DFT results

At the HISS level, a (001)-oriented monoclinic RbSnCl3 surface (P21/m, No. 11) (7.8 Å film) shows a calculated energy gap of 5.09 eV.